Within PET-OMat-S (machine-learned potential), Na substituting for Sc in thortveitite (Sc2Si2O7) (space group C2/m) (1 in 6) is found to have a ΔE_sub of 8.3 eV.

A (11-20) film of SrCuAs (about 8 Å thick (on the ordered crystal's own axes), with P for the outermost As) was studied in HISS, where its calculated smallest valence-to-conduction band gap at the same k-point equals 1.161 eV.